DFT results

Task: estimate the DFT-PBEsol result for Au3Sb2 (R-3m).
Answer: density of states within about 0.4 eV of the Fermi level 0.434 states/eV per atom

Task: estimate the r²SCAN+D3(BJ)-ATM+SOC result for the (1 0 0) surface of NbAsO5 (P4/n) (13.2 Å film).
Answer: calculated smallest direct gap 3.138 eV

Task: estimate the DFT-HSE06 result for a neutral Co-on-In antisite in CoNiInSb (Pmma) (32-atom cell, from the pure elements) (remark: doubtful: it includes the strain energy of another functional's geometry).
Answer: formation energy 0.61 eV

Task: estimate the DFT-r2SCAN result for Ga4Al2P3Sb3 (P3m1).
Answer: lattice constant a 4.105 Å and lattice constant c 20.20 Å

Q: What does OFR2 give for Ta substituting for Ti in Ti2MoSb (P4/mmm) (1 in 16)?
A: The substitution energy is 0.65 eV.

Task: estimate the DFT-r2SCAN result for the (10-10) surface of Fe2Si (P-62m) (11.1 Å film).
Answer: work function 4.65 eV

Task: estimate the sX-LDA result for the (0 1 0) surface of CsHgFCl2 (P2_1/m) (11.2 Å film).
Answer: calculated smallest direct gap 3.839 eV

Task: estimate the DFT-r2SCAN result for the (110) surface of inverse Heusler Fe2CoSi (F-43m) (7.8 Å film).
Answer: surface energy 2.29 J/m2

Task: estimate the DFT (LDA) result for an In atom occupying an Al lattice site (InAl) in rhombohedral LaAlO3 (R-3c) (1 in 8) (remark: doubtful: it includes the strain energy of another functional's geometry).
Answer: substitution energy 5.61 eV

Task: estimate the DFT-HSE06 result for the (1 1 0) surface of V2RhPd2 (I4/mmm) (3.8 Å film).
Answer: work function 4.71 eV

Q: What does DFT (LDA) give for the (11-20) surface of GeSi3C (R-3m) (7.2 Å film)?
A: The density of states within about 0.2 eV of the Fermi level is 0.271 states/eV per atom.

Q: What does MACE-MPA-0 (machine-learned potential) give for Sc2Zn3Al (P6_3/mmc)?
A: The shear modulus (Hill average) is 46.57 GPa, the Young's modulus (Hill average) is 116.2 GPa, the elastic constant C11 is 146.6 GPa, the elastic constant C12 is 41.66 GPa, the elastic constant C13 is 48.12 GPa and the elastic constant C33 is 124.1 GPa.